Calculated properties

With PBEsol on rescaled r²SCAN geometries, we obtain for cleavage on the (110) plane of BN in F-43m (cut between atomic planes 1.28 Å apart, with B and N outermost on both sides, reconstructed in a cell of 2.55 × 7.22 Å) (remark: not checked against measurements) a Griffith work of fracture after relaxation (both fracture surfaces together, lowest-energy structure identified by r2SCAN) of 6.55 J/m2. With RPBE on rescaled r²SCAN geometries, we obtain for cleavage along a (111) plane doped with Mn at Rh sites in rhodium metal in Fm-3m, No. 225 (4.0 Mn per nm² or 1 per 4 primitive cells of the plane, neutral cell, cut between atomic planes 2.19 Å apart) (remark: not checked against measurements) a relaxed cleavage energy (sum over both faces) of 3.62 J/m2. With RPBE on rescaled r²SCAN geometries, we obtain for cleavage through a sheet of Sn on Ru sites in the (0001) plane of Ru in P63/mmc (3.95 Sn per nm² or 1 per 4 primitive cells of the plane, neutral cell, cut between atomic planes 2.13 Å apart) (remark: not checked against measurements) a relaxed cleavage energy (sum over both faces) of 3.54 J/m2. With r²SCAN, we obtain for decohesion between adjacent (10-10) planes in magnesium in P63/mmc, No. 194 (cut between atomic planes 1.83 Å apart) (remark: not checked against measurements) an ideal work of separation to form two surfaces relaxed with (1×1) periodicity of 1.419 J/m2, an unrelaxed work of separation (both surfaces combined) of 1.441 J/m2, a maximum traction under rigid separation of 8.22 GPa, a displacement jump at peak traction of 0.7 Å and a rigid W_sep per broken bond of 0.24 eV. With PBEsol on rescaled r²SCAN geometries, we obtain for cleavage through a sheet of Al on Cu sites in the (111) plane of Cu in Fm-3m (9.04 Al per nm² or 1 per 2 primitive cells of the plane, neutral cell, cut between atomic planes 2.06 Å apart) (remark: not checked against measurements) a relaxed cleavage energy (sum over both faces) of 2.88 J/m2. Calculations on decohesion between adjacent (10-10) planes in molybdenum phosphide in P-6m2, No. 187 (WC-type structure, cut between atomic planes 1.87 Å apart, with P outermost on one side and Mo on the other) with PBEsol on rescaled r²SCAN geometries (remark: not checked against measurements; may be of another magnetic state) yield an ideal work of separation to form two surfaces relaxed with (1×1) periodicity of 4.38 J/m2, an unrelaxed work of separation (both surfaces combined) of 5.38 J/m2 and a σ_max of the rigid traction–separation curve (estimated at the r²SCAN peak position) of 40.9 GPa. With PBEsol on rescaled r²SCAN geometries, we obtain for cleavage on the (101) plane of ZrAl3 in I4/mmm (D023 structure, cut between atomic planes 0.49 Å apart, with Al outermost on both sides) (remark: not checked against measurements) an ideal work of separation to form two surfaces relaxed with (1×1) periodicity of 3.81 J/m2, an unrelaxed work of separation (both surfaces combined) of 4.00 J/m2 and a σ_max of the rigid traction–separation curve (estimated at the r²SCAN peak position) of 24.2 GPa. With RPBE on rescaled r²SCAN geometries, we obtain for cleavage along a (100) plane doped with Li at Mo sites in molybdenum in Im-3m, No. 229 (2.52 Li per nm² or 1 per 4 primitive cells of the plane, neutral cell, cut between atomic planes 1.58 Å apart) (remark: not checked against measurements; may be of another magnetic state) a relaxed cleavage energy (sum over both faces) of 5.04 J/m2.